Crystal, Space group, Case, Method, Result
V3S, P42/nbc, -, r2SCAN, crystal density 6.17 g cm⁻³; energy relative to the most stable decomposition products 32 meV/atom; cohesion energy 4.87 eV atom⁻¹; density of states at the Fermi level 0.63 per eV per atom
Ga4 O9 Sr3, "P-1, no. 2", -, G0W0 from r2SCAN, "computed minimum direct gap minus fundamental gap from G0W0, excluding exciton binding 0.06 eV"
hexagonal FeInO3, -, -, spin-polarised G0W0 from HSE06 (with PBEsol+U's spin-orbit coupling added), "conduction band edge spin splitting (HSE06+G0W0 with SOC) 0.00 eV; QP band gap Eg (G0W0/HSE06, with SOC) 3.85 eV; separation between the CBM and the lowest empty d state in spin-orbit-corrected one-shot GW starting from HSE06 0.00 eV"
Sn3Se4, R-3m, -, optB86b-vdW, formation enthalpy -0.40 eV atom⁻¹
B3 Mn1 V1, "Cmcm, no. 63", (101) face, r2SCAN, surface energy σ 2.61 J m⁻²
Ba1 Li1 Sb1, "P63/mmc, no. 194", -, "diffusion Monte Carlo on cohesion (with LDA's fixed nodes, against r2SCAN)", ΔE_coh (DMC − DFT) 0.00 eV atom⁻¹
Ba1 In6, "P4/nbm, no. 125", -, r2SCAN, formation enthalpy -0.34 eV atom⁻¹
F1 N2 Ti2, "I4/mmm, no. 139", -, isotropic Eliashberg theory in r2SCAN, isotropic Eliashberg Tc (r2SCAN) 6.8 K
S1 Zr2, "Pnnm, no. 58", -, PBEsol, crystal density 6.59 g cm⁻³; energy relative to the most stable decomposition products -28 meV/atom; density of states at the Fermi level 0.62 per eV per atom
LuSc3Mn4Si4, Pm, -, r2SCAN, crystal density 5.26 g cm⁻³; energy relative to the most stable decomposition products 2 meV/atom; cohesion energy 4.67 eV atom⁻¹; density of states at the Fermi level 0.61 per eV per atom
Cu1 Ge2 La1 Pt1, "P4/nmm, no. 129", -, r2SCAN, B0 117 GPa
Ca3PCl3, Pm-3m, (210) surface, r2SCAN+rVV10, surface energy σ 0.70 J m⁻²